Simulation summary

| compound | space group | system | functional | remark | result | experimental value |
|---|---|---|---|---|---|---|
| zinc-blende GaAs | F-43m | - | RPA@r²SCAN | doubtful: it includes the strain energy of another functional's geometry | E_form -0.44 eV/atom | formation enthalpy = -17 kcal/mol (298 K) |
| Zr2HfN | C2, No. 5 | +1% uniaxial strain along [100] | r2SCAN meta-GGA | without LO-TO splitting | highest-frequency Γ mode without LO–TO splitting 501 cm^-1 | - |